DFT results

Task: estimate the HISS result for the (11-20) PbRu$_2$O$_6$ surface (P-31m) (10.5 Å thick).
Answer: computed band gap 0.74 eV

Q: What does DFT-HSE06 give for the (10-11) surface of Ga2Al3 (R-3m) (7.5 Å film)?
A: The computed band gap is 0.00 eV.

Q: What does DD-r2SCANH give for half-Heusler ZrRhSb?
A: The computed band gap is 1.58 eV.

Task: estimate the DFT-HSE06 result for the (110) Y$_2$ZnAl surface (P4/mmm) (10.0 Å thick).
Answer: computed band gap 0.00 eV

Task: estimate the HISS result for V$_3$Cr$_5$ (P4/mmm).
Answer: computed band gap 0.00 eV

Task: estimate the r2SCAN+SOC result for CsCdInP$_2$ (C2/m).
Answer: computed band gap 0.92 eV

Task: estimate the DFT-HSE06 result for the (001) RbTlAu$_2$I$_4$ surface (I222) (13.0 Å thick).
Answer: computed band gap 3.86 eV

Q: What does DFT-PBEsol give for Mg$_2$Ge$_2$Se$_3$Te$_3$ (Cm) (remark: doubtful: it relaxed to a cell whose proportions differ from the given one's by over 8%)?
A: The computed band gap is 0.00 eV.